First-principles data

WC gives SnV (space group P2_13) (remark: doubtful: it includes the strain energy of another functional's geometry) an energy relative to the P6/mmm phase of 134.3 meV per atom.